Compound  Symmetry  Case  Method  Remark  A_iso(¹¹⁵In) [MHz]  Anisotropic ¹¹⁵In hyperfine interaction constant b (A∥ = a + 2b) [MHz]
zinc-blende InP  F-43m  S on P's site next to a vacancy of In, charge 0, spin 1, about Cs symmetry, nucleus: In with 4 P at 2.54 to 2.57 Å, 2.56 Å from the atom with the most spin, mean of 2 alike  hybrid DFT (HSE06)  the ground state is unsure; the isotropic part lacks core polarization  -53.4  -1.05